formula  symmetry  case  functional  remark  electron effective mass m* [m₀]  measured
orthorhombic PbCl<sub>2</sub>  -  -  LDA  doubtful  0.83  -
BaMgTe<sub>2</sub>O<sub>7</sub>  Ama2, No. 40  +3% [100] uniaxial strain  PBE  -  1.18  -
zinc blende CdS  -  (111) plane strained biaxially by +1.5%  PBE  -  0.11  unstrained CdS (P63mc): electron mass = 0.2 m_e (at Γ)
ordered W<sub>0.75</sub>Mo<sub>0.25</sub>S<sub>2</sub>  P-6m2, No. 187  -  r2SCAN+D3(BJ)  -  0.65  -
barium lead hafnium oxide BaPbHf<sub>2</sub>O<sub>6</sub>  P4/mmm, No. 123  -  PBE  doubtful  0.83  -
WMo3O12  -  sheet, -2% biaxial strain in its plane  LDA  -  0.38  -
ordered AgCl<sub>0.25</sub>I<sub>0.75</sub>  P3m1, No. 156  +1% [11-20] uniaxial strain  LDA  -  0.20  -
ordered In<sub>0.6</sub>Al<sub>0.4</sub>P  R3m, No. 160  -  PBE  -  0.10  -
PbZrO<sub>2</sub>Se  P4/mmm, No. 123  2.5 GPa  optB88-vdW  -  0.13  -
ordered AlAs<sub>0.5</sub>Sb<sub>0.5</sub>  P3m1, No. 156  -  PBE  -  0.11  -
barium tin zirconium oxide BaSnZr<sub>2</sub>O<sub>6</sub>  Pmm2, No. 25  (001) plane strained biaxially by -1%  r²SCAN  -  0.83  -
palladium bromide PdBr<sub>2</sub>  C2/c, No. 15  strained +1.2% in shear between [001] and [010]  GLLB-SC  -  0.60  -
β-Cu<sub>2</sub>HgI<sub>4</sub>  I-42m, No. 121  (100) plane strained biaxially by +1.2%  LDA  -  0.16  -
Se  P3<sub>1</sub>21, No. 152  ε<sub>biax</sub> = +3% in the (0001) plane, all other strains zero  PBEsol+D3(BJ)  doubtful: the gap is so narrow that the bands may be inverted  0.07  -
tin fluoride SnF<sub>4</sub>  I4/mmm, No. 139  ε<sub>biax</sub> = +1.6% in the (001) plane, all other strains zero  SCAN  -  0.58  -
lead zirconium sulfide PbZrS<sub>3</sub>  Pnma, No. 62  (010) plane strained biaxially by -3.6%  PBE  -  0.82  -